SnGe2Si3N8 (R-3m), As substituting for N (next to 1 Ge and 3 Si), 1 in 16 / hybrid DFT (HSE06) / substitution energy E_sub: 4.38 eV
NaGaTe2 (I-42d), Ge substituting for Ga, 1 in 8 / optB88-vdW (remark: doubtful: it includes the strain energy of another functional's geometry) / substitution energy E_sub: 1.29 eV